Calculated properties

Calculations on Se at the Cl position (site 1 of 2) in ReRb$_{2}$FCl$_{5}$ (space group I4mm, #107) (1 in 20) with DFT-PBEsol (remark: doubtful) yield a computed widest DOS gap near the Fermi level E$_{F}$ of 0.421 eV.

With DFT-r2SCAN, we obtain for Cu substituting for Cd in CdZn4O5 (space group I-4m2) (1 in 5) a M$_{tot}$ per cell of 1 Bohr magnetons and a largest on-site spin moment of 0.601 Bohr magnetons.

With DFT-r2SCAN, we obtain for a (100) slab of Ga$_{4}$Ti$_{2}$La (about 14 Å thick (on the ordered crystal's own axes)) a WF of 4.34 eV.

With DFT-PBEsol, we obtain for C at the N position (next to 6 Nb) in MoNb$_{3}$N$_{4}$ (space group P$\bar{6}$m2, #187) (6.25% C) an electronic density of states near the Fermi level (within about 0.4 eV) of 0.337 states/eV per atom.

With PET-OMat-S (machine-learned potential), we obtain for Al$_{3}$AgTi$_{2}$ (space group Cmmm, #65) a lowest optical-branch frequency at the BZ center (negative for an imaginary mode) of 99.66 1/cm.

With DFT (LDA), we obtain for Bi substituting for Se (site 1 of 6) in Cd4Se3Te (space group P3m1) (1 in 18) a computed E$_{LUMO}$ − E$_{HOMO}$ of 0.000 eV.

With PET-MAD-S 1.6 (machine-learned potential), we obtain for NbTa$_{2}$ZrN$_{4}$ (space group P4mm, #99) a lowest optical-branch frequency at the BZ center (negative for an imaginary mode) of 50.20 1/cm.

Calculations on the (010) surface of Cs2NaVO4 (space group P21/m) (15.3 Å film) with DFT-PBEsol yield a γ$_{surf}$ of 0.34 J m-2.

Calculations on CmCd$_{3}$O$_{4}$ (space group Pm$\bar{3}$m, #221) with WC yield a net magnetization of 0.87 Bohr magnetons per atom.

With DFT (LDA), we obtain for the MnP-type IrSi (1 1 0) surface (5.6 Å film) an electronic density of states near the Fermi level (within about 0.2 eV) of 0.590 states/eV per atom.

Calculations on Cu5Sn (space group R32) with PET-OMAD-S (machine-learned potential) yield a formation energy from the elements of 0.01 eV per atom.

Calculations on the Mn$_{3}$Ge (10$\bar{1}$1) surface (space group P6$_{3}$/mmc, #194) (6.0 Å film) with DFT-PBEsol (remark: doubtful) yield a mean nearest-neighbor separation of 2.445 Å, a film thickness measured between the outermost atomic centers of 5.324 Å and a shortest interatomic distance d$_{min}$ of 2.410 Å.

Calculations on CoLuH$_{3}$ (space group Cmcm, #63) with DFT-r2SCAN yield a formation energy from the elements of -0.51 eV per atom.

Calculations on a neutral native Sn interstitial in Sn$_{8}$Ni$_{7}$ (space group P2/m, #10) (30-atom cell, Ni-rich) with DFT-r2SCAN yield a formation energy E$_{f}$ of 2.68 eV.

Calculations on Fe$_{6}$Cr$_{2}$V (space group Immm, #71) with DFT-r2SCAN (remark: doubtful: the cell and its end members may not have kept one structure) yield a ΔE$_{mix}$ vs. I4/mmm VCr$_{8}$ and I4/mmm VFe$_{8}$ of 66.37 meV/atom.

Calculations on Cu$_{3}$GeTe$_{4}$ (space group I$\bar{4}$2m, #121) with DFT-r2SCAN yield an a of 5.928 Å and a c-axis length of 11.92 Å.